First-principles data

Rb$_2$PBr$_5$ (space group I4mm, tetragonal); GGA-PBEsol; electron effective mass 0.59 m_e
Sr2BiSbO6 (space group R3); PBEsol+D3(BJ); electron effective mass 0.94 m_e